Simulation summary

Crystal  Case  Method  Remark  Solute binding energy relative to a substitutional site in bulk Ru, negative if bound [eV]
Pd at the symmetric [1-210] tilt grain boundary with (20-21) boundary plane in hcp Ru  solute on the Ru site 1.2 Å away from the interface plane, boundary area of 0.72 nm² per solute atom  r²SCAN  this method missed its lab check  -0.24